Calculated properties

HSE06 (relaxed in HSE06) + transition-state theory with r2SCAN prefactors predicts that vacant O site in low-density amorphous InGaZnO4 (mass density 5.53 g/cm³) (sample #6, 168 atoms) (remark: a learned potential made the glass; not checked against measurements) has a diffusion activation energy of the defect (charge state +2, 100–400 °C) of 1.31 eV and a log10 of the Arrhenius prefactor of the diffusivity in cm²/s for charge +2 between 100 and 400 °C of -1.8.